First-principles data

Compound; Space group; System; Method; Calculated E_g^dir [eV]
Hf2S5SeSn; P3m1; -3% (0001) biaxial strain; r2SCAN+D3(BJ); 1.601